Simulation summary

At the r2SCAN meta-GGA level, orthorhombic Mo$_{2}$SrO$_{5}$ (Pmmm, no. 47) shows a net magnetic moment μ of 0.0 μB/atom.
According to r2SCAN+rVV10, monoclinic Bi$_{2}$TaTi (P2$_{1}$/m, no. 11) has a net magnetic moment μ of 0.0 μB/atom.